compound; space group; theory; remark; top zone-centre optical mode [cm^-1]
MnMg2LaN4; No. 31; r2SCAN; without LO-TO splitting; 783
CrSiAsO; No. 26; r2SCAN; without LO-TO splitting; 884
Ca3MgSi2O8; P21/c; r2SCAN; without LO-TO splitting; 1074
BiCs3; No. 225; r2SCAN+rVV10; without LO-TO splitting; 67
Al9NiCa; No. 194; r2SCAN; without LO-TO splitting; 361
MoMgRa2O6; No. 225; r2SCAN; without LO-TO splitting; 745
SnNb2O6; C2/c; r2SCAN; without LO-TO splitting; 894
V2MnBaLi2O8; No. 147; r2SCAN+U; without LO-TO splitting; 881
In3AsP2; Cc; r2SCAN+rVV10; without LO-TO splitting; 335
ZnAgAsO4; No. 82; r2SCAN; without LO-TO splitting; 831
PaLaN2Te; No. 107; r2SCAN; without LO-TO splitting; 518
KH2PO4; P-1; r2SCAN; "has imaginary modes; without LO-TO splitting"; 2965
Ta3Zn2Bi3O14; No. 166; r2SCAN; "has imaginary modes; without LO-TO splitting"; 891
InCuY; No. 189; r2SCAN; without LO-TO splitting; 176
monoclinic FePO4; -; r2SCAN+U; without LO-TO splitting; 1206
CuMgS2O8; No. 14; r2SCAN; without LO-TO splitting; 1228
SnCuF6; No. 2; r2SCAN; without LO-TO splitting; 612
NbNiLaBaO6; No. 1; r2SCAN+U; without LO-TO splitting; 759
TiZr3Ba4O12; No. 107; r2SCAN; "has imaginary modes; without LO-TO splitting"; 792
AuAsF6; No. 206; r2SCAN; "has imaginary modes; without LO-TO splitting"; 663
Mo2FeCsO8; No. 164; r2SCAN+U; "has imaginary modes; without LO-TO splitting"; 984
SnMnF6; No. 225; r2SCAN+U; "has imaginary modes; without LO-TO splitting"; 618
ZrBr2; P-1; r2SCAN+rVV10; without LO-TO splitting; 251
HfSc2Ag2S6; No. 162; r2SCAN; without LO-TO splitting; 340